First-principles data

* orthorhombic Tl2PdCl3Br in Amm2, No. 38, Se substitutional on Br (SeBr), 1/4 substitution: r2SCANh computed E_LUMO − E_HOMO 0.910 eV, total spin moment per cell 1 μ_B, maximum atom-resolved spin moment 0.451 μ_B
* Cd12Zn4S4AsSe11 in P3m1: PBEsol0 computed E_LUMO − E_HOMO 0.000 eV
* ScRhZn4 in F-43m, W substituting for Sc, 1 in 4: DD-r2SCANH (remark: doubtful: the k-mesh, or the interpolation on it, may be too coarse) computed E_LUMO − E_HOMO 0.099 eV
* monoclinic Nb2AsP in Pc, No. 7, Ti substitutional on Nb (TiNb) (next to 1 As and 5 P), 1/16 substitution: DFT-HSE06 (remark: doubtful) computed E_LUMO − E_HOMO 0.000 eV
* stannite-type Cu2CdSiTe4, Se substitutional on Cu (SeCu), 1/8 substitution: DFT-HSE06 computed E_LUMO − E_HOMO 0.546 eV, total spin moment per cell 1 μ_B, maximum atom-resolved spin moment 0.298 μ_B
* trigonal W2SSeTe2 in P3m1, No. 156, As substitutional on Se (AsSe), 1/4 substitution: SOGGA11 computed E_LUMO − E_HOMO 0.000 eV
* monoclinic Ge2Sb4STe7 in Cm, No. 8, neutral H interstitial defect (H_i), supercell size: 42 atoms: r2SCAN+rVV10 computed E_LUMO − E_HOMO 0.000 eV
* Sr2OPo in P4/nmm, neutral Sr vacancy (10-fold site), 32-atom cell: DFT-HSE06 computed E_LUMO − E_HOMO 1.178 eV
* B20 RuGe, Be substitutional on Ru (BeRu), 25% Be-doped: DFT-r2SCAN computed E_LUMO − E_HOMO 0.071 eV
* YbMgSn in P31m, Ga substituting for Sn (next to 3 Mg and 6 Yb), 1 in 9: DFT-PBEsol computed E_LUMO − E_HOMO 0.000 eV
* GaSF, neutral vacancy on the Ga sublattice (VGa) in a sheet, supercell size: 48 atoms: r2SCAN+D3(BJ) computed E_LUMO − E_HOMO 1.016 eV
* C40 chromium disilicide, Te substitutional on Cr (TeCr), 16.7% Te-doped: DFT-HSE06 computed E_LUMO − E_HOMO 0.000 eV
* rhombohedral NaLiSn2Br6 in R3, No. 146, neutral vacancy on the Br sublattice (VBr) (site 2 of 2), supercell size: 30 atoms: GW (G₀W₀@r2SCAN) computed E_LUMO − E_HOMO 1.512 eV
* rhombohedral In2Al6As3Sb5 in R3m, No. 160, Te substitutional on Sb (TeSb) (site 5 of 5), 1/15 substitution: optB88-vdW computed E_LUMO − E_HOMO 0.000 eV
* InAlO2 in R-3m: DFT-HSE06 computed E_LUMO − E_HOMO 0.085 eV
* monoclinic Sb6Se4Te5 in C2/m, No. 12, Cl substitutional on Se (ClSe) (3-fold site), 1/12 substitution: DFT (LDA) computed E_LUMO − E_HOMO 0.000 eV
* Sr2MnWO6 in P21/c, neutral Sr vacancy, 40-atom cell: DFT-r2SCAN (remark: not the ground state) computed E_LUMO − E_HOMO 0.000 eV, computed maximum gap around the Fermi energy 0.205 eV
* cubic LaCu4In in F-43m, No. 216, Y substitutional on La (YLa), 25% Y-doped: DFT-r2SCAN computed E_LUMO − E_HOMO 0.000 eV
* tetragonal AgIn3As2Se2 in P-4m2, No. 115, Sn substitutional on As (SnAs), 1/8 substitution: r2SCAN+D3(BJ)-ATM computed E_LUMO − E_HOMO 0.000 eV
* ZnAlNO in Pmc21, As substituting for O, 1 in 8: DFT-HSE06 computed E_LUMO − E_HOMO 0.941 eV, total spin moment per cell 1 μ_B, maximum atom-resolved spin moment 0.327 μ_B
* tetragonal iron trigallide in P42/mnm, No. 136, Zr substitutional on Ga (ZrGa) (2-fold site), 1/24 substitution: DFT-r2SCAN (remark: doubtful) computed E_LUMO − E_HOMO 0.158 eV
* 2H β-gallium selenide, Nb substitutional on Ga (NbGa), 1/16 substitution: rev-vdW-DF2 computed E_LUMO − E_HOMO 0.053 eV
* monoclinic Sn7Si5 in Pm, No. 6, neutral vacancy on the Sn sublattice (VSn) (site 7 of 7), supercell size: 24 atoms: r2SCAN+rVV10 computed E_LUMO − E_HOMO 0.000 eV
* trigonal Hg3SeTe2 in P3m1, No. 156, I substitutional on Te (ITe) (site 3 of 4), 1/16 substitution: DFT-PBEsol computed E_LUMO − E_HOMO 0.000 eV
* monoclinic KFeCr2O8 in C2/m, No. 12, neutral Fe self-interstitial (Fe_i), supercell size: 36 atoms: DFT-PBEsol (remark: not the ground state) computed E_LUMO − E_HOMO 0.000 eV
* monoclinic Ge6SSeTe4 in Pm, No. 6, neutral Se self-interstitial (Se_i), supercell size: 24 atoms: DFT-PBEsol computed E_LUMO − E_HOMO 0.000 eV
* MgHg5SeTe5 in Cm, Tl substituting for Hg (site 4 of 5), 10% Tl: DFT-PBEsol computed E_LUMO − E_HOMO 0.000 eV
* stannite Cu2HgSnSe4, Zr substitutional on Cu (ZrCu), 1/8 substitution: DFT-PBEsol computed E_LUMO − E_HOMO 0.000 eV
* WMoS2Se2 in Pmn21, Sc substituting for W, 1 in 4: DFT-HSE06 (remark: doubtful: the moment doesn't fit the electron count, so bands are partly filled on this k-mesh) computed E_LUMO − E_HOMO 0.000 eV, total spin moment per cell 2 μ_B, maximum atom-resolved spin moment 0.463 μ_B
* weberite-type Na2Te2O7, Ag substitutional on Na (AgNa) (site 1 of 2), 1/8 substitution: DFT-HSE06 computed E_LUMO − E_HOMO 1.151 eV, total spin moment per cell 0.000 μ_B, maximum atom-resolved spin moment 0.000 μ_B
* tetragonal Ba2GaNbO6 in P4/mmm, No. 123, F substitutional on O (FO) (next to 1 Ga and 1 Nb), 1/24 substitution: LC-ωPBE computed E_LUMO − E_HOMO 0.000 eV
* orthorhombic In4NP3 in Amm2, No. 38, Ge substitutional on In (GeIn) (next to 4 P), 1/16 substitution: DFT-PBEsol computed E_LUMO − E_HOMO 0.000 eV